First-principles data

r2SCAN with HSE06 band edges gives F at the O position in CaZn(CO3)2 in R-3, #148 an E_ZPL (hole capture, initial charge 0) of 3.76 eV, an E_rel (h⁺ capture at q = 0) of 2.85 eV, an average phonon energy for hole capture in charge state 0 of 67 meV, a lower bound on the HR factor for hole capture at charge 0 of 42.7 and a classical hole capture barrier (q = 0) of 0.07 eV. r2SCAN+rVV10 gives the (1 1 2) surface of SrBiS2F in P4/nmm, #129 (terminated by SrS over Bi) an average surface stress (fxx + fyy)/2 (positive in tension) of 0.3 N/m. r2SCAN gives Al at infinite dilution in CaNi4Sn2 intermetallic in I4/mcm, #140 (remark: it replaces Sn) a solution enthalpy at the solid solubility limit of 0.66 eV and a volume change ΔV of -6.9 Å³ per solute atom. HSE06 predicts that the (1 0 1) surface of Gd2NiO4 (gadolinium nickel oxide) in I4/mmm, #139 (terminated by O over Gd, from the bulk band edges) has an electron affinity (EA) of 1.74 eV. HSE06 gives a Na substitutional in cubic diamond (carbon) a (0/1+) charge transition level above the VBM of 1.74 eV, a (0/1+) charge transition level below the CBM of 3.56 eV, a (2−/1−) charge transition level above the VBM of 4.14 eV, a (2−/1−) charge transition level below the CBM of 1.16 eV, a (3−/2−) charge transition level above the VBM of 4.84 eV and a (3−/2−) charge transition level below the CBM of 0.46 eV. r2SCAN+rVV10 with HSE06 band edges predicts that Se on Bi's site in BiInSe3 in R3m has a (1−/1+) charge transition level above the VBM of 0.50 eV, a (1−/1+) charge transition level below the CBM of 0.72 eV, a (3−/1−) charge transition level above the VBM of 0.94 eV and a (3−/1−) charge transition level below the CBM of 0.28 eV. r2SCAN with HSE06 band edges gives a Ge-on-Ca antisite in Ca5Ge3O11 in P-1, #2 (Wyckoff position 2i (0.29, 0.7, 0.0), at the chemical potential limit that most favours the defect) (remark: further charges may be stable) a charge-state +2 formation energy (EF at the VB maximum) of -4.28 eV, a charge-state +1 formation energy (EF at the VB maximum) of -0.99 eV and a charge-state 0 formation energy (EF at the VB maximum) of 1.58 eV. r2SCAN gives the (10-11) surface of CeNi2Al3 intermetallic in P6/mmm, #191 (terminated by a half layer of Al over Ni) an outward relaxation of surface Al atoms relative to the slab center of -0.06 angstrom. r2SCAN with HSE06 band edges predicts that N on O's site in Ba2SrWO6 in C2/m (site 8j at 0.04 0.27 0.32, in the growth that favours it most) has a ΔHf (EF = E_VBM + Eg/2) of 1.78 eV. r2SCAN with HSE06 band edges gives Li at the Zn position in silver zinc phosphate (AgZnPO4) in P21/c, #14 (growth conditions most conducive to defect formation) (remark: further charges may be stable) a ΔHf (EF = E_VBM + Eg/2) of 0.46 eV. r2SCAN gives the (110) surface of MnAl12 in Im-3 (ending in Al over 2 Al) a γ_surf of 1.30 J/m^2. HSE06 gives Se on Al's site in MgAl2Se4 in R-3m a (3−/1−) charge transition level above the VBM of 1.74 eV and a (3−/1−) charge transition level below the CBM of 0.34 eV.